| Formula | Symmetry | System | Functional | Remark | Result |
|---|---|---|---|---|---|
| Sr2FeTaO6 | - | (010) film, about 11 Å thick, with S for the outermost O | DFT (r2SCAN) | - | magnetic moment per atom 0.5 μB per atom |
| (101)-oriented Ti$_{2}$Sm$_{2}$O$_{5}$S$_{2}$ surface | I4/mmm, #139 | thickness t = 11.2 Å | DFT (PBEsol) | - | average nearest-neighbor distance 2.121 Å; film thickness measured between the outermost atomic centers 10.18 Å; separation of the closest pair of atoms 1.785 Å |
| Fe$_{3}$Ge | Fm$\bar{3}$m, #225 | silver-on-germanium substitution (Ag$_{Ge}$), 1 in every 8 substituted | DFT (PBEsol) | - | N(E) within ~0.4 eV of E$_{F}$ 0.934 states/eV per atom; spin polarisation of the electronic states near the Fermi level -8.79 %; net spin magnetic moment per cell 43.32 μB; largest on-site spin moment 2.556 μB |
| ZnNi$_{2}$Ca$_{2}$ | Immm, #71 | neutral calcium on the zinc site (Ca$_{Zn}$), 40-atom supercell | rev-vdW-DF2 | - | N(E) within ~0.4 eV of E$_{F}$ 0.523 states/eV per atom |
| (110)-oriented ordered Sr$_{1.5}$Ca$_{0.5}$Zn surface | P4mm, #99 | thickness t = 5.4 Å | SOGGA | - | N(E) within ~0.2 eV of E$_{F}$ 1.145 states/eV per atom |
| Pt$_{2}$TaS$_{3}$Se$_{3}$ | P3m1, #156 | neutral vacant platinum site (Va$_{Pt}$) (site 2 of 2), 36-site supercell, all Δμ = 0 relative to the elemental phases | r2SCAN+D3(BJ) | - | energy of formation 3.7 eV |
| HgCd$_{5}$S$_{3}$Se$_{3}$ | Cm, #8 | - | DFT (LDA) | - | average electron effective mass 0.05 m₀ |
| Al$_{10}$Ni$_{2}$ScHf | I4/mmm, #139 | - | PBEsol+DMFT | - | largest screened d-shell local moment in the paramagnetic phase 0.016 μB; largest equal-time local magnetic moment of any d shell 0.941 μB; QP mass enhancement 1.025 |
| MnRuP4 | P2/m | - | vdW-DF-cx | doubtful: it includes the strain energy of another functional's geometry | formation energy from the elements -0.6 eV atom⁻¹ |
| (10$\bar{1}$0)-oriented V$_{2}$Ti surface | P6$_{3}$/mmc, #194 | thickness t = 13.0 Å | DFT (LDA) | - | workfunction 4.2 eV |
| In$_{8}$Pt$_{3}$PdZr$_{4}$ | I4/mmm, #139 | - | DFT (r2SCAN) | - | density ρ 10.37 g/cc; average nearest-neighbor distance 2.895 Å; lattice parameter along the a axis 6.528 Å; c lattice constant 14.85 Å; mean separation ⟨d⟩ between palladium and its 8 closest neighbors 2.825 Å; mean separation ⟨d⟩ between platinum and its 8 closest neighbors 2.827 Å |
| Al$_{2}$GaIn$_{4}$As$_{7}$ | P1, #1 | neutral aluminum on the arsenic site (Al$_{As}$) (site 7 of 7), 28-site supercell, all Δμ = 0 relative to the elemental phases | mBEEF | doubtful: it includes the strain energy of another functional's geometry | energy of formation 3.2 eV |